Computed values

Formula	Symmetry	Case	Functional	Remark	Result
Ca5Pt3	I4/mcm, tetragonal	r2SCAN-relaxed structure	r2SCAN + spin-orbit coupling + Boltzmann transport with a constant mean free path	the same calculation in r2SCAN missed its lab check	ordinary weak-field Hall coefficient at 295 K (negative if electron-like) (field along a) 0.636 ×10⁻¹⁰ m³/C; ordinary weak-field Hall coefficient at 295 K (negative if electron-like) (field along c) 6.00 ×10⁻¹⁰ m³/C; ordinary weak-field Hall coefficient at 295 K (negative if electron-like) (averaged over directions) 2.42 ×10⁻¹⁰ m³/C
amorphous Al2O3 film surface with an areal OH density of 7.2/nm²	-	reaction PCl3 → PCl2(HO)* + Cl* (in which its P-Cl bond parts, with what it took from the surface in brackets), at a gas pressure of 10 Pa, in a 1.11 nm² simulation cell	transition-state theory on HSE06-D3(BJ)//r2SCAN+rVV10	r2SCAN+rVV10 missed its lab check on sticking probabilities; a product has no bond to the surface, and might desorb; includes a surface proton's move; no saddle was found; one patch of a glass that a learned potential made; the product can fall back, so it assumes a further step that takes 1 s; the slab has a lower form	log10 of the net rate per site in s⁻¹, ignoring competing reactions (150 °C) 3.3; log10 of the net rate per site in s⁻¹, ignoring competing reactions (250 °C) 0.3; log10 of the net rate per site in s⁻¹, ignoring competing reactions (350 °C) -1.8; log10 of the net rate per site in s⁻¹, ignoring competing reactions (450 °C) -3.2
(211) twin boundary in rutile SnO2	-	-	DFT (PBEsol)	from thin grains and few k-points, so it can be tenths of an eV off	highest occupied level relative to the bulk valence band maximum 0.49 eV; lowest empty level relative to the bulk conduction band minimum -0.08 eV
TiO2 with an amorphous structure	-	one Ne atom	r2SCAN+rVV10	not checked against measurements; a learned potential made the glass; in some cells the barrier is only a lower bound for its path, or the top is approximate, as no saddle converged	barrier to permeation (highest point of the easiest path through the glass, relative to the free gas, median over 5 cells) 1.94 eV; barrier to permeation with zero-point energy (highest point of the easiest path through the glass, relative to the free gas, median over 5 cells) 1.97 eV; barrier to diffusion (highest point of the easiest path through the glass, relative to the lowest site, median over 5 cells) 1.78 eV; barrier to diffusion with zero-point energy (highest point of the easiest path through the glass, relative to the lowest site, median over 5 cells) 1.78 eV
a 3-atom Ru cluster on bare WC(0001), ending in W	-	lowest form found, unreacted with the surface	RPBE	the same calculation in r2SCAN+rVV10 missed its lab check	binding energy per atom against isolated adatoms (positive if bound) 0.14 eV; energy to detach one atom as an isolated adatom 0.28 eV; energy per atom relative to the bulk metal 0.29 eV; binding energy per atom against free atoms (positive if bound) 5.68 eV
the gas-phase dissociative electron attachment e⁻ + CH2FCN → CHFCN + H⁻	-	parent molecule: fluoroacetonitrile	CCSD(T)//ωB97X-D3(BJ)	not checked against measurements	thermochemical threshold energy at 0 K 3.23 eV
reaction Ti(N(CH3)2)* + H* → Ti* + HN(CH3)2* on N/Ti-terminated TiN(100)	-	-	rev-vdW-DF2	this method puts whole depositions too far uphill	reaction energy (each species adsorbed separately) 0.52 eV
β-Si3N4(0001) surface terminated with 6.0 OH nm⁻² and 6.0 NH nm⁻²	-	reaction O-[C3H9Si]* + MoO2Cl2 → O-MoOCl2(O[C3H9Si])* at a full inhibitor layer of (dimethylamino)trimethylsilane (bound by SiMe3(NMe2) + H* → SiC3H9* + C2H7N; 2.0 per nm²), A = 1.50 nm² per cell	r2SCAN+rVV10	the slab has a lower form	Bader charge of the reacting Si atom at the transition state 3.01 e; Bader charge of the reacting Mo atom at the transition state 2.44 e
alpha-quartz silicon dioxide	P3_221, trigonal	P_Si–N_O center, charge -1, spin 1/2, about C1 symmetry, nucleus: Si with 4 O at 1.60 to 1.62 Å, 2.99 Å from the atom with the most spin	PBEsol on HSE06 geometries	this charge is never the stable one	net spin on the atom (in its Voronoi cell) 0.004 electrons
wurtzite GaN with 8.33% Zn and 8.33% Ti on the cation sublattice	-	cell and ions relaxed to zero stress, one Ga40Zn4Ti4N48 SQS cell, single ferroelectric domain	r2SCAN+rVV10	not checked against measurements	piezoelectric constant e33 0.90 C/m²; piezoelectric constant e31 -0.43 C/m²; piezoelectric constant e15 -0.26 C/m²; piezoelectric constant e31,f of a clamped film -0.70 C/m²
one Ag atom on free-standing monolayer 1H-WS2 with a vacancy of one W and three of its S neighbours (cut from the upper face)	-	where it lands from above	r2SCAN+rVV10	this method missed its lab check	height above the sheet's mid-plane 1.65 Å
hydroxylated monoclinic HfO2(001), with 7.6 bridging OH per nm²	-	C atom (in C6H16HfN2; bonded to 3 H and C; one of 2 alike) of the adsorbed product of the step O-H* + O-Hf(NEtMe)3* → (O)2Hf(NEtMe)2* + HNEtMe (earlier: Hf(NEtMe)4 binds at O-H and loses NEtMe as HNEtMe), coverage 0.95 per nm²	r2SCAN on r2SCAN+rVV10 geometries	the product may have lower forms	Bader charge of C (ground state) -0.02 e; Bader charge of C (with the core hole, counting its charge) -1.07 e; adsorbate's gain of Bader electrons with the core hole (which overstates the charge transfer) 0.13; range of the initial-state C 1s shifts over the like atoms (highest less lowest) 0.33 eV